When Ru(OH)(ad) + H(ad) → Ru(ad) + H<sub>2</sub>O(ad) on Ru(10-11) is calculated with harmonic transition-state theory on optB88-vdW//rev-vdW-DF2 (remark: the same calculation in rev-vdW-DF2 missed its lab check on barriers; the saddle is only one stage's, and another may be higher; DFT didn't follow the whole path), the log₁₀(k<sub>1</sub>/s⁻¹), forward step, per site with θ = 1 for each adsorbed reactant, T = 200 °C is -2.1, the log₁₀(k<sub>1</sub>/s⁻¹), forward step, per site with θ = 1 for each adsorbed reactant, T = 300 °C is 0.5, the log₁₀(k<sub>1</sub>/s⁻¹), forward step, per site with θ = 1 for each adsorbed reactant, T = 400 °C is 2.3 and the common logarithm of the rate constant of the back reaction in s⁻¹ per site, at 300 °C and unit coverages is 9.7.